Formula, Space group, Theory, Lowest optical phonon at the zone centre (negative if imaginary) [cm⁻¹]
tin monocarbide, No. 187, rev-vdW-DF2, -185.4